F-covered Ge(111), reaction H(g) + F* → HF(g) (abstraction by a radical) at a surface Ge atom, 1.25 nm² simulation cell | HSE06-D3(BJ)//r2SCAN+rVV10 with a CCSD(T) cluster correction (remark: not checked against measurements) | energy of adsorption before reaction, with negative values for bound states -0.01 eV | net reaction energy including product desorption, from separated reactants to separated products -1.44 eV | reaction energy to the adsorbed product state, referenced to the separated reactants, before desorption -1.78 eV | E_des (product) 0.34 eV
(101) surface of α-cristobalite SiO2 with a single-silanol density of 4.9 nm⁻², etch step (*O)ZrF3 + H2O(g) → *OH + ZrF3(OH)(g) (H2O breaking the last Zr-O back bond; once the site has reacted with 2 HF; Zr in place of the reacting Si atom; the site also has a dative bond to *OH), lateral cell size: 1.63 nm² | HSE06-D3(BJ)//r2SCAN+rVV10 (remark: not checked against measurements) | energy change on adsorption of the intact reactant (negative if bound) -0.87 eV | reaction energy ΔEr (free reactants → free products) 1.43 eV | ΔE_rxn (separated reactants → separated products, best site found) 1.33 eV | E(adsorbed products) − E(separated reactants) -0.23 eV | energy required to desorb the volatile reaction product 1.66 eV
β-Si3N4(10-10) slab capped with 4.5 NH2/nm² and 4.5 NH/nm², etch step (*N)SiF3 + HF(g) → *NH + SiF4(g) (HF breaking the last Si-N back bond, with a neighbouring group of the surface as the proton's relay; once the site has reacted with 2 HF; the site also has a dative bond to *NH2), lateral cell size: 1.32 nm² | RPBE//r2SCAN+rVV10 (remark: not checked against measurements) | energy change on adsorption of the intact reactant (negative if bound) -0.41 eV | reaction energy ΔEr (free reactants → free products) -1.07 eV | E(adsorbed products) − E(separated reactants) -0.84 eV | energy required to desorb the volatile reaction product -0.23 eV
(100) silicon with a 2×1 dimer reconstruction and every dimer atom singly Cl-terminated, etch step FNO(g) → F (held as an anion, near the surface but with no covalent bond to it) + NO (near the surface, with no covalent bond to it), with none of the surface's bonds parted, where the NO is held as a cation (the first reaction of FNO near the Si-Si back bond of (*Si)2(*SiCl)SiCl), lateral cell size: 1.18 nm² | HSE06-D3(BJ)//r2SCAN+rVV10 with a CCSD(T) cluster correction (remark: not checked against measurements) | energy change on adsorption of the intact reactant (negative if bound) -0.04 eV | ΔE_rxn from isolated reactants to product -0.03 eV
hydroxyl-covered α-Al2O3(0001) surface bearing 15.3 bridging OH groups nm⁻², reaction O-Co(C5H5)* + H2O → O-Co(OH)* + CpH (co-reactant's ligand exchange; following O-H* + CoCp2 → O-Co(C5H5)* + CpH; the grafted Co is bonded to one O and two OH of the surface), 1.37 nm² simulation cell | RPBE//r2SCAN+rVV10 (remark: not checked against measurements; the reference surface isn't in its lowest form; the reference surface relaxed to a lower form; the surface rearranged as it relaxed) | energy of adsorption before reaction, with negative values for bound states -0.24 eV | net reaction energy including product desorption, from separated reactants to separated products 0.38 eV | reaction energy to the adsorbed product state, referenced to the separated reactants, before desorption 0.61 eV | E_des (product) -0.23 eV